First-principles data

1. Br-substituted a-InGaZnO$_{4}$ (initially bare, 6.0 O nm⁻² replaced, 2 Br for each), 1.16 nm² supercell: r²SCAN+rVV10 (remark: a rebuilt layer, which a real surface needn't reach; from a provisional projection; one patch of a glass that a learned potential made) avg. ICOHP (Ga–O back bonds, intact), before modification, surface Ga binding 1 added Br -5.98 eV, mean ICOHP of the intact Ga–O back bonds after modification, for surface Ga bonded to 1 added Br -5.94 eV